Computed values

## orthorhombic MoReS₂Te₂(110) surface (Imm2), 15.3 Å film
rev-vdW-DF2 results
density of states within about 0.2 eV of the Fermi level: 0.325 states/eV per atom

## HfSTe (P3m1), sheet, 4 layers
rVV10 results
density of states within about 0.2 eV of the Fermi level: 0.222 states/eV per atom

## orthorhombic CuO₂Sr
GGA-PBE results
density of states within about 0.2 eV of the Fermi level: 0.179 states/eV per atom

## rhombohedral Sb(112̄0) surface (R3̄m), 8.8 Å film
PW91 results
remark: doubtful
density of states within about 0.2 eV of the Fermi level: 0.180 states/eV per atom

## monoclinic As₂W(100) surface (C2/m), 8.0 Å film
GGA-PBE results
density of states within about 0.2 eV of the Fermi level: 0.690 states/eV per atom

## tetragonal ClOPSb₂ (P4/nmm)
PBE+D3(BJ) results
density of states within about 0.2 eV of the Fermi level: 0.181 states/eV per atom

## ZrGa3 (I4/mmm), (100) surface, 7.7 Å film
DFT-LDA results
density of states within about 0.2 eV of the Fermi level: 0.671 states/eV per atom

## C54 TiGe2 (Fddd), (100) surface, 3.7 Å film
GGA-PBEsol results
density of states within about 0.2 eV of the Fermi level: 0.671 states/eV per atom

## monoclinic MoSi₆W₂(100) surface (C2/m), 11.8 Å film
rev-vdW-DF2 results
density of states within about 0.2 eV of the Fermi level: 0.326 states/eV per atom

## AgAu₅, (110)-cut slab, about 8 Å thick ({210} on the underlying cubic axes), with Pt for the outermost Au
GGA-PBEsol results
remark: doubtful
density of states within about 0.2 eV of the Fermi level: 0.391 states/eV per atom

## orthorhombic AuLa(010) surface (Cmcm), 11.4 Å film
r²SCAN results
density of states within about 0.2 eV of the Fermi level: 0.949 states/eV per atom

## tetragonal As₂BaCu₂(100) surface (I4/mmm), 8.4 Å film
r2SCAN+D3(BJ) results
remark: doubtful
density of states within about 0.2 eV of the Fermi level: 0.432 states/eV per atom